Computed values

According to HSE, calcium-site titanium (TiCa) in scheelite-type calcium molybdate (I4₁/a, No. 88) (1/4 substitution) (remark: doubtful: it includes the strain energy of another functional's geometry) has a substitution energy of 2.86 eV.